Calculated properties

Q: What does PET-OMat-S (machine-learned potential) give for 4H-zinc sulfide?
A: The total energy with respect to the R3m structure (form 1) is -0.20 meV atom⁻¹.